First-principles data

Formula, Symmetry, Case, Theory, Remark, Result
interstitial-type O defect near the boundary of non-crystalline HfO2 on non-crystalline Al2O3, -, "0.1 Å deep in amorphous Al2O3 measured from interface 2, 0 state with 1 Al, 2 Hf and 1 O neighbours, -2 state with 1 Al and 2 Hf neighbours", r²SCAN, one site in one model; a metastable level in HSE06; not converged with the cell's size; the same calculation in HSE06 missed its lab check, "E_t − E_v (0/-1), a-HfO2 0.98 eV; E_t − E_v (-1/-2), a-HfO2 0.83 eV"
MoP, P-6m2, "free-standing 1.13 nm thick (11-20) film, 7 atomic layers, with 5.6 H atoms/nm² adsorbed in an ordered layer on the top face", r²SCAN, "not checked against measurements; magnetic here, unlike the bulk, perhaps spuriously", "E_ads per H atom (vs. ½ H2, negative = exothermic, ZPE excluded) -0.61 eV"
an O vacancy near the interface of SiO2 on the polar faces of Al0.25Ga0.75N, -, "2.6 Å into the amorphous SiO2 from interface 1, the metal face, (0001), of Al0.25Ga0.75N against SiO2, at a site bonded to 2 Si", HISS, one site in one model; shallow levels aren't counted, "q(E_F = E_VBM), Al0.25Ga0.75N 2 e; charge state with the lowest formation energy for E_F at the CBM of Al0.25Ga0.75N 0.00 e"
tetragonal germanium dioxide, -, "Mo replacing Ge, total spin moment of 1 μB in the +1 charge state and 2 μB in the 0 charge state", HSE06, -, (0/+1) thermodynamic transition level above the valence band edge 2.46 eV; (0/+1) thermodynamic transition level below the conduction band edge 1.31 eV